Simulation summary

compound	symmetry	method	long-time d-shell moment in the paramagnet (maximum over sites) [μB]	largest instantaneous d-shell magnetic moment [μB]	quasi-particle mass in units of the bare band mass
Cu3Ni2Zr	P6/mmm	PBEsol+DMFT	0.043	1.001	1.135